Simulation summary

Crystal; Space group; System; Functional; Remark; Result
H2MnPO5; P-1; -; r²SCAN; -; "M_tot per cell 16 Bohr magnetons; highest spin moment of any atom 3.717 Bohr magnetons"
Ca4CuAg3Co2O4S4; C222; -; BEEF-vdW; doubtful: it includes the strain energy of another functional's geometry; mixing energy relative to Ca2Cu2CoO2S2 and Ca2Ag2CoO2S2 in the I4/mmm structure 16.21 meV atom⁻¹
ThSi2-type YSi2; -; Pb replacing Y (PbY), 1 in 10; r²SCAN; doubtful: it includes the strain energy of another functional's geometry; substitution energy E_sub 3.88 eV
orpiment (As2S3); P21/c; Te replacing S (TeS) (site 1 of 3), 1 in 24; r²SCAN+D3(BJ); -; "a-axis length 4.318 Å; unit-cell parameter b 9.652 Å; c 12.27 Å; mean distance between the dopant and its 2 nearest neighbours 2.630 Å; relative change in volume per atom 1.658 %"